According to DFT-LDA, NbPtS2Se2 (space group C2/m) (on the lattice of VPtS2Se2) has a density of states within about 0.2 eV of the Fermi energy of 0.624 states/eV per atom.
According to DFT (PBE), FeBaO3 (space group No. 221) (fixed SrFeO3 cell) has a density of states within about 0.2 eV of the Fermi energy of 0.214 states/eV per atom, a spin polarization P close to the Fermi level of -20.66 % and a maximum site-projected spin moment of 2.820 μ_B.
According to DFT (PBEsol), Li2NiSiO4 (space group Fmm2) (remark: doubtful: the gap is so narrow that the bands may be crossed or inverted) has a calculated band-gap energy of 0.0 eV.
At the PET-OMat-S (machine-learned potential) level, MoW3GeSi7 (space group No. 6) (remark: without LO-TO splitting) shows a highest-frequency Γ mode without LO–TO splitting of 415 cm^-1.
At the DFT (PBEsol) level, Pt2CoFe9 (space group No. 10) (under +1.2% shear between [001] and [010]) shows a ⟨d_NN⟩ of 2.458 Å, a shortest Fe–neighbor distance in the first coordination shell of 2.409 Å and a distance from iron to the furthest atom in its first coordination sphere of 3.176 Å.
According to WC, NbScSr2O6 (space group No. 38) (-3% equibiaxial strain in (010)) has an atomic volume of 13 Å^3/atom.
According to DFT (PBE), TaZrN2 (space group No. 187) (remark: without LO-TO splitting) has a highest-frequency Γ mode without LO–TO splitting of 639 cm^-1.
At the DFT-LDA level, ordered Na0.25Li0.75H (space group No. 47) (+1.5% equibiaxial strain in (100)) shows a direction-averaged hole mass m_h (harmonic mean) of 0.612 m₀.
According to DFT (r2SCAN), PbRuO3 (space group Pm-3m) has a net spin moment of 0.4 μ_B/atom.
At the HSE06@PBE level, AlGa5P6 (space group No. 8) ((001) biaxial strain, ε_∥ = +4.5%, ε_⊥ = 0) shows a calculated direct band gap of 1.831 eV.
At the PBE+D3(BJ) level, a sheet of In6Se5S (+2% uniaxial strain along a shortest lattice vector) shows a conduction-band effective mass of 0.19 m₀.
At the DFT (PBEsol) level, Mo2WN3 (space group No. 194) (-2.4% equibiaxial strain in (0001)) shows an atomic volume of 10 Å^3/atom.
According to PET-MAD-S 1.6 (machine-learned potential), a sheet of SnPtSe4 has a lowest optical phonon frequency at Γ (imaginary shown as negative) of 77.59 cm^-1.
At the DFT (PBEsol) level, ordered Hf0.75Zr0.25O2 (space group No. 115) (-0.8% equibiaxial strain in (100)) shows an atomic volume of 11 Å^3/atom.
According to DFT (PBEsol), Mg3SeTe2 (space group No. 119) has an atomic volume of 31 Å^3/atom.
At the DFT (PBEsol) level, Y2GeSiO7 (space group Cm) shows an atomic volume of 13 Å^3/atom.